{"formula": "In₃₁Bi₂₉O (0 0 1) surface", "sg": "Cm", "xc": "r²SCAN+rVV10", "E_surf [J/m2]": 0.32}
{"formula": "Sc2Mo3O12", "sg": "P-421m", "case": "(201) surface", "xc": "r²SCAN", "E_surf [J/m2]": 0.37}
{"formula": "Ga₃₇As₃₄ (112̄0) surface", "sg": "P3", "xc": "r²SCAN+rVV10", "E_surf [J/m2]": 1.05}
{"formula": "BaCuGa (0 1 0) surface", "sg": "Pnma", "xc": "r²SCAN", "E_surf [J/m2]": 0.53}
{"formula": "bismuth cuprate (Bi₂CuO₄)", "sg": "P4/ncc", "case": "(0 0 1) surface plane", "xc": "r²SCAN", "E_surf [J/m2]": 0.47}
{"formula": "BiAuTe₃Cl (0001) surface", "sg": "P3̄m1", "xc": "r²SCAN+D4", "E_surf [J/m2]": 0.09}
{"formula": "Be₁₁Al₂Si₁₁P₂₄ (0 0 1) surface", "sg": "P1", "xc": "r²SCAN", "remark": "may be polar", "E_surf [J/m2]": 1.17}
{"formula": "Na₃SrTa₄O₁₂ (3 1 0) surface", "sg": "Im3̄", "xc": "r²SCAN", "E_surf [J/m2]": 1.26}
{"formula": "Ti₅Ru₁₀Sn₂Si₃ (2 2 3̄) surface", "sg": "C2/m", "xc": "r²SCAN+rVV10", "E_surf [J/m2]": 2.75}
{"formula": "strontium gallium tantalate (Sr₂GaTaO₆)", "sg": "I4/m", "case": "(2 1 1) surface plane", "xc": "r²SCAN", "remark": "perhaps lowered by a distortion", "E_surf [J/m2]": 1.31}
{"formula": "K₁₆Hg₅Te₈ (1 0 2) surface", "sg": "P4/mmm", "xc": "r²SCAN+rVV10", "E_surf [J/m2]": 0.31}
{"formula": "CuBeGaSe3", "sg": "Cm", "case": "(20-1) surface", "xc": "r²SCAN", "E_surf [J/m2]": 0.56}
{"formula": "Li₆UHf₂N₆ (0001) surface", "sg": "P3̄1m", "xc": "r²SCAN", "E_surf [J/m2]": 0.38}
{"formula": "Ag₂W₅S₁₂ (0 0 1) surface", "sg": "P2", "xc": "r²SCAN+rVV10", "E_surf [J/m2]": 0.13}
{"formula": "Zr3TaN2", "sg": "Cmcm", "case": "(332) surface", "xc": "r²SCAN", "E_surf [J/m2]": 2.46}
{"formula": "MnCoSi₂ (1 0 2) surface", "sg": "P2₁", "xc": "r²SCAN", "E_surf [J/m2]": 1.82}
{"formula": "indium monobismuthide (InBi)", "sg": "F4̄3m", "case": "(3 3 1) surface plane", "xc": "r²SCAN+rVV10", "E_surf [J/m2]": 0.52}
{"formula": "La2Tm3Ru2", "sg": "C2/c", "case": "(111) surface", "xc": "r²SCAN", "E_surf [J/m2]": 1.01}
{"formula": "silver metaantimonate (AgSbO₃)", "sg": "F4̄3m", "case": "(2 1 0) surface plane", "xc": "r²SCAN", "remark": "may be polar", "E_surf [J/m2]": 1.29}
{"formula": "Ag₂CoO₂ (011̄5) surface", "sg": "R3̄m", "case": "NSP calculation", "xc": "r²SCAN+U+rVV10", "E_surf [J/m2]": 1.42}
{"formula": "Mg₆PdTi₅Br₃₆ (101̄0) surface", "sg": "P321", "xc": "r²SCAN", "E_surf [J/m2]": 0.18}
{"formula": "scandium sesquioxide (Sc₂O₃)", "sg": "Pbcn", "case": "(0 0 1) surface plane", "xc": "r²SCAN", "E_surf [J/m2]": 1.56}
{"formula": "PtHgCd₂ (1 0 0) surface", "sg": "Fm3̄m", "xc": "r²SCAN+rVV10", "E_surf [J/m2]": 0.74}
{"formula": "Ag₃As₂O₇ (1 1 0) surface", "sg": "C2/c", "xc": "r²SCAN", "E_surf [J/m2]": 0.42}